## CdNiTi2O6 (space group R3), Ag substituting for Cd, 1 in 4
PW91 results
remark: doubtful: it includes the strain energy of another functional's geometry
substitution energy E_sub: 2.7 eV

## ordered Zn0.25Cd0.75Te (space group #215)
PET-MAD-S 1.6 (machine-learned potential) results
ΔE_mix vs. F-43m ZnTe and F-43m CdTe: 5.319 meV/atom